Within B2GP-PLYP-D3(BJ)//ωB97X-D3(BJ), gaseous Mo(NMe2)2 (name: bis(dimethylamido)molybdenum) (remark: not checked against measurements) is found to have an adiabatic ionization energy of 5.68 eV.
The reaction O-H* + HfCp(NMe2)3 → O-Hf(C5H5)(NMe2)2* + HNMe2 (HfCp(NMe2)3 = (cyclopentadienyl)tris(dimethylamido)hafnium) at a full inhibitor layer of butylamine (bound by BuNH2 + OH* → C4H10N* + H2O; 4.2 per nm²) on a-HfO2 with a surface OH coverage of 6.7 per nm² (1.19 nm² supercell) was studied in ωB97M-V//r²SCAN+rVV10 (remark: not checked against measurements; a higher saddle may lie on the way; from a constrained structure, not a true saddle; one patch of a glass that a learned potential made; the true top may be higher), where its transition-state energy (relative to the separated reactants) equals 2.08 eV, its activation barrier (from the adsorbed state) equals 3.08 eV and its shift of the transition-state energy by the inhibitor (inhibited less uninhibited surface, each at its best site) equals 3.89 eV.
the reaction IrCp(CO)2(g) + 5 HCOOH(g) → Ir(s) + 12 CO(g) + 15/2 H2(g) was studied in rev-vdW-DF2 (remark: this method missed its lab check, putting depositions too far uphill), where its electronic reaction energy equals 12.85 eV, its reaction free energy with each gas at 1 bar (200 °C) equals 1.79 eV, its reaction free energy with each gas at 1 bar (300 °C) equals -0.08 eV and its reaction free energy with each gas at 1 bar (400 °C) equals -1.96 eV.
I migration by the interstitial mechanism in CuAl2 in I4/mcm (on the way I takes a site of Al and pushes that atom out, at the highest saddle for diffusion along [001], I next to 7 Al and 4 Cu, host Al displaced off the lattice sites) was studied in r2SCAN, where its shortest I-Al distance equals 2.68 Å, its shortest I-Cu distance equals 2.71 Å and its distance of I from the nearest ideal Al site (a vacated one) equals 1.03 Å.